formula  case  method  remark  result
interstitial H near the a-HfO2/a-SiO2 interface  depth of 4.0 Å in amorphous SiO2 from interface 2, 1 O neighbor(s) in charge state +1, 1 Si neighbor(s) in charge state -1  hybrid DFT (HSE06)  one site in one model; a metastable level; includes a wider rearrangement of the stack; its depth differs with its charge; this method missed its lab check  transition level above valence band of amorphous HfO2 (0/-1) 3.05 eV; transition level below conduction band of amorphous HfO2 (0/-1) 2.51 eV; transition level above valence band of amorphous SiO2 (0/-1) 3.56 eV; transition level below conduction band of amorphous SiO2 (0/-1) 3.91 eV
interstitial H near the interface of amorphous HfO2 on amorphous Al2O3  4.6 Å into the amorphous Al2O3 from interface 2, bonded to 1 O at charge +1, bonded to 2 Al at charge -1  HISS  one site in one model; the same calculation in HSE06 missed its lab check  transition level above valence band of amorphous HfO2 (+1/-1) 4.35 eV